Calculated properties

compound	space group	case	functional	root-mean-square displacement of Ni along one axis at 298 K by r2SCAN [Å]
NiIr3 intermetallic	Pm-3m	element: Ni	r²SCAN, harmonic	0.062
Pr2MgNiO6 (praseodymium magnesium nickel oxide)	P31c	-	r²SCAN, harmonic	0.056
VNiGa intermetallic	F-43m	element: Ni	r²SCAN, harmonic	0.064
PrNi2B2C	I4/mmm	element: Ni	r²SCAN, harmonic	0.07